| Crystal | Symmetry | expt. | Theory | Remark | Formation energy [eV atom⁻¹] |
|---|---|---|---|---|---|
| cubic perovskite YAlO3 | - | YAlO3 (perovskite, Pnma): formation enthalpy = -1813.4 kJ/mol, or -3.7589 eV/atom (298 K) | DFT-PBEsol | - | -3.3 |
| cubic K2LiBiI6 | Fm-3m | - | PET-OMAD-S (machine-learned potential) | - | -1.1 |
| B2 CoGa | Pm-3m | formation enthalpy = -71 kJ/mol (B2) | DFT (LDA) | - | -0.3 |
| monoclinic TaPt3Se8 | P2/m | - | r²SCAN+rVV10 | doubtful: it includes the strain energy of another functional's geometry | -0.5 |